| compound | symmetry | case | method | remark | result |
|---|---|---|---|---|---|
| the gas-phase dissociative ionization e⁻ + ClNO2 → NO2 + Cl⁺ + 2 e⁻ | - | - | PBE0-D3(BJ)//ωB97X-D3(BJ) | not checked against measurements | E_th (thermochemical, 0 K) 14.47 eV |
| O vacancy plus added H and F near the interface between amorphous HfO₂ and the amorphous InGaZn₄O₇ beneath it | - | 0.6 Å into the a-InGaZn₄O₇ from interface 1 | HSE | one site in one model; a nearby site is lower; a lower state of another sort isn't counted; includes a wider rearrangement of the stack; a lower structure may be missing; not checked against measurements | passivation reaction energy (exothermic negative), chemical potentials from H₂ and F₂ molecules, Fermi level at midgap of amorphous InGaZn₄O₇ -4.88 eV; passivation reaction energy (negative if exothermic) from HF (Fermi level at mid-gap of amorphous InGaZn4O7) -1.98 eV |
| beta-Ga2O3 | C2/m | interstitial C, net spin 1 μB at charge -1 and 0 μB at charge -2 | HSE06 + one-dimensional multiphonon theory | depends on where the coupling is taken; such values missed their lab check badly, and real capture can be far faster | electron capture cross-section σ_n at 300 K via direct multiphonon emission, defect charge q = -1 before capture 1.3e-22 cm²; electron capture cross-section σ_n at 150 K via direct multiphonon emission, defect charge q = -1 before capture 1.2e-23 cm²; electron capture cross-section σ_n at 450 K via direct multiphonon emission, defect charge q = -1 before capture 5.1e-22 cm²; direct multiphonon rate coefficient for electron capture at T = 300 K into the defect with initial charge q = -1 3e-15 cm³/s; E_σ for electron capture near 300 K, initial charge state q = -1 0.09 eV |
| bare Ge(100), with buckled dimers (p(2×2)) | - | C atom (bonded to H and 2 C; one of 3 alike) of intact adsorbed pyridine, coverage 0.78 per nm² | r²SCAN ΔSCF on r²SCAN+rVV10 geometries | not checked against measurements; less sure, as electrons probably drifted into a level that the hole pulls down | core-level C 1s binding-energy shift (relative to C bonded to H and 2 C in gaseous pyridine, 1.39 and 1.39 Å from its heavy neighbours) -0.37 eV; final-state (screening) part of the C 1s shift (relative to C bonded to H and 2 C in gaseous pyridine, 1.39 and 1.39 Å from its heavy neighbours) -2.06 eV |
| gas-phase dissociative electron attachment e⁻ + BMe(OMe) → BMe + OCH3⁻ | - | - | PBE0-D3(BJ)//ωB97X-D3(BJ) | not checked against measurements | E_th (thermochemical, 0 K) 3.43 eV |
| reaction ZrBr3* → ZrBr2* + Br* on Si-terminated ZrSi2(021) (axes c < a < b) | - | - | RPBE//rev-vdW-DF2 | this method puts whole depositions too far uphill | reaction energy relative to isolated adsorbed species, without coadsorbate interactions -0.26 eV |
| gaseous SbMe2(iPr) | - | name: isopropyldimethylantimony | binary-encounter-Bethe (BEB) theory on Hartree-Fock orbitals with an ωB97M-V threshold | not checked against measurements | σ_max (total electron-impact ionization) 18.8 Å²; electron energy at which the ionization cross section peaks 68 eV |
| F interstitial defect in a low-density amorphous InGaZnO₄ network (5.24 g cm⁻³) | - | site where it relaxes to a fluoride ion in the -1 charge state, d(F–In) = 2.20, 2.30, 2.60 Å, E_F = E_C, μ_F = ½E(F₂) | HSE | a learned potential made the glass; not checked against measurements; one site in one model | E_f (q = -1) -3.25 eV |
| amorphous In-Ga-Zn-O (In:Ga:Zn = 1:1:4) | - | In atom (bonded to 6 O; 3.32 Å from the defect) at interstitial H (charge -1; as H on metal; nearest metals Ga at 1.5 Å, In at 2.3 Å, Zn at 2.5 Å, Zn at 2.5 Å and Zn at 3.1 Å) | HSE06 on r²SCAN geometries | such values missed their lab check, which had only other elements; a learned potential made the glass; usually not the lowest form at this charge; includes a lasting rearrangement of the glass | indium-115 quadrupolar coupling C_Q 195 MHz |
| bare CoSi₂(111) slab whose topmost trilayer is Si–Co–Si | - | surface Co atom (bonded to 7 Si, and to Si of the adsorbate; 0.5 Å below the adsorbate-free surface's top heavy atom) beside reacted SiH3(NMe2) (split into C2H8NSi (on Co and Si) and H (on Co and Si)), coverage 0.91 × 10¹⁴ cm⁻² | PBEsol ΔSCF on r²SCAN+rVV10 geometries | its lab check passed, but had no case like this; its calibration, in a metal, may not carry over; other products may be lower | BE(Co 2p3/2) relative to the Fermi edge with single-line experimental calibration 778.78 eV |
| Cu | Fm-3m | interstitial B paired with W substituting for Cu, separated by 4.12 Å, 1 host atom adjacent to both, 6 Cu around B, 108-site supercell | r²SCAN | - | relaxation volume change ΔV_rel on pairing 0.1 Å^3; max. displacement of a matrix atom 0.22 Å; q_Bader(W) 0.55 e; minimum W-Cu distance 2.54 Å; offset Δr(W) from the lattice site 0.03 Å; q_Bader(B) -0.25 e |
| the gas-phase dissociative electron attachment e⁻ + MnH(CO) → MnH⁻ + CO | - | - | B2GP-PLYP-D3(BJ)//ωB97X-D3(BJ) | not checked against measurements; spin-contaminated | E_th (thermochemical, 0 K) -0.26 eV |
| monoclinic ZrO2 | P21/c | N on O's site next to a vacancy of O, charge 0, spin 1/2, on the O site with 4 Zr at a mean 2.21 Å and the O site with 3 Zr at a mean 2.09 Å, about C1 symmetry, nucleus: Zr with 5 O at 2.09 to 2.18 Å and 1 N at 2.12 Å, 4.14 Å from the atom with the most spin | HSE | not checked against measurements | quadrupole interaction constant eQV_zz/h for zirconium-91 -64.1 MHz; asymmetry parameter of the electric-field-gradient (EFG) tensor 0.81 |
| amorphous In-Ga-Zn-O (In:Ga:Zn = 5:1:3) | - | Ga atom (bonded to 6 O at 1.94 to 2.20 Å), quenched sample no. 4, free of defects | r²SCAN with semicore states | such values missed their lab check; a learned potential made the glass | ⁷¹Ga QCC (C_Q) 15.9 MHz |
| CF2 adsorbed on AlN(0001), with NH2 on three in four of the top Al atoms and NH3 on the rest | - | coverage 1.00 per nm², reacted: CHF2 (with H from the surface, on N) | HSE06-D3//r²SCAN+rVV10 | not checked against measurements; the slab has an unscreened polarization field; other products may be lower | adsorption energy with surface reaction, referenced to the gas-phase molecule (exothermic negative) -2.84 eV |
| the reaction 1/2 [RhCl(PF3)2]2(g) + 3/2 [Al(CH3)2Cl]2(g) + 2 H2(g) → RhAl(s) + 2 Al(CH3)Cl2(g) + 2 PF3(g) + 4 CH4(g) | - | - | ωB97M-V with measured sublimation enthalpies and rev-vdW-DF2's formation energy of the solid | this method missed its lab check | ΔH_rxn(298 K) -2.63 eV |
| TiSi₂ | Cmcm | point defect Siᵢ | PBEsol + transition-state theory with r²SCAN vibrations | the same calculation in r2SCAN missed its lab check on diffusion in compounds | base-10 logarithm of the c-axis defect diffusivity in cm²/s at 300 °C -10.5 |
| SiOCH, modeled as methylated amorphous SiO₂ with 2.8 Si-CH₃ and 1.4 OH per nm² | - | reaction O-H* + CoCp2 → O-Co(C5H5)* + CpH (CoCp2 = bis(cyclopentadienyl)cobalt), supercell area of 1.45 nm² | rev-vdW-DF2//r²SCAN+rVV10 | r2SCAN+rVV10 missed its lab check on barriers; a spin crossing wasn't calculated; one patch of a glass that a learned potential made; the slab may have a lower form | activation energy from the adsorbed state 1.19 eV; TS energy relative to separated reactants 0.58 eV |
| anatase (TiO₂) | - | point defect Al_Ti, charge +1, spin 1, about Cs symmetry, nucleus: Ti with 6 O at 1.85 to 2.10 Å, 2.1 Å from the atom with the most spin | HSE | a lower, rearranged state exists | isotropic hyperfine parameter a for ⁴⁷Ti 1.68 MHz; titanium-47 axial hyperfine parameter b, defined by A∥ = a + 2b -0.10 MHz; e²qQ/h of ⁴⁷Ti 24.3 MHz; asymmetry parameter of the electric-field-gradient (EFG) tensor 0.24; net spin within the atom's Voronoi cell -0.023 electrons; atomic s spin population ρ_s (PAW sphere) -0.001 electrons |
| one Ne atom on free-standing monolayer h-BN with a six-atom hole (one ring) whose 6 rim atoms each carry one H | - | - | transition-state theory on HSE06-D3(BJ) on r²SCAN+rVV10 geometries | not checked against measurements; rough, by a factor of ten or more; no tunnelling | log10 of the permeation rate per pore in s⁻¹ from the gas at 1 bar and 25 °C -8.1; log10 of the permeation rate per pore in s⁻¹ from the gas at 1 bar and 400 °C 0.0 |
| M-phase (P21/c) Hf₀.₅Zr₀.₅O₂ (011) film with 8 layers of metal ions and vacuum on both sides | - | alternating Hf/Zr layers, coverage of 3 H₂O per 38 Å² surface cell on each side | r²SCAN+rVV10 | the same calculation in HSE06 missed its lab check; sensitive to the arrangement of H; the k-mesh can miss a band edge | ionisation energy I from bulk E_v at the face with higher E_vac 5.96 eV; IP (bulk VBM, lower-vacuum-level side) 5.91 eV |
| an antiparallel bilayer of GaS on H-MoTe2 in AbA CbbC stacking | - | sites lettered from the bottom, anions in capitals, strained to a common lattice | rev-vdW-DF2 | not checked against measurements | electrostatic potential difference (vacuum above minus vacuum below) 6.4 mV; interlayer shear mode frequency in the rigid-layer approximation 13.4 cm^-1; interlayer breathing frequency ω_LB in the rigid-layer model 25.5 cm^-1 |
| β-Si3N4(0001) with 6.0 NH2 and 6.0 NH per nm² | - | band of the antisymmetric Si-C stretch of CH3 bonded to Si (mixed with the rock of CH3 bonded to Si; skeletal bend at Si bonded to two C, Cl and N; one mode per cell) at the reacting site after the step N-H* + SiMe3Cl → N-SiMe2Cl* + CH4, 1.5 nm² cell | rev-vdW-DF2 | such values missed their lab check in r2SCAN+rVV10; the product may have lower forms | harmonic wavenumber 781 cm^-1 |
| 4H-SiC(0001), with one H on each top Si atom, after adsorbing 3.1 HF per nm² | - | cell area 0.98 nm² | r²SCAN+rVV10 | a rebuilt layer, which a real surface needn't reach; on the hexagonally stacked one of this polytype's two terraces | mean Bader charge before the modification, lifted surface C bonded to 2 H of the added atoms -2.89 e; post-modification mean Bader charge, lifted surface C bonded to 2 added H -0.75 e; mean intact C–Si back-bond length prior to modification for a raised surface C atom that binds 2 added H 1.879 Å; final mean length of the C–Si back bonds that survive modification, for surface C lifted and bonded to 2 added H 1.871 Å |